First-principles data

Within transition-state theory on ωB97M-V//r²SCAN+rVV10, HfCl4 adsorbed on a full inhibitor layer of acetylacetone (enol) (bound by Hacac + OH* → C5H7O2* + H2O; 3.3 per nm²) on amorphous HfO2 with 6.7 OH per nm² (1.19 nm² cell) (remark: not checked against measurements; one patch of a glass that a learned potential made; the adsorbed precursor has a lower state, perhaps behind a barrier; with estimated vibrations) is found to have a kB T² d ln k_des/dT for molecular desorption at 250 °C of 0.73 eV, a base-10 logarithm of the rate constant for desorption of the intact molecule in s⁻¹ at 150 °C of 9.4, a base-10 logarithm of the rate constant for desorption of the intact molecule in s⁻¹ at 250 °C of 11.1 and a base-10 logarithm of the rate constant for desorption of the intact molecule in s⁻¹ at 350 °C of 12.3. The reaction Ru(tmm)(CO)3 → Ru(tmm)(CO)2* + CO* (Ru(tmm)(CO)3 = tricarbonyl(trimethylenemethane)ruthenium) at a full inhibitor layer of isopropanol (bound by iPrOH → C3H7O* + ½ H2; 5.0 per nm²), less one molecule per cell, on TiN (100), bare (supercell area 1.78 nm², p_gas = 10 Pa) was studied in transition-state theory on r²SCAN+rVV10 (remark: not checked against measurements; from a constrained structure, not a true saddle; the top may be a constrained point on the way into the layer; with estimated vibrations), where its log10 of the rate constant of the reverse reaction in s⁻¹ at 250 °C equals 8.1.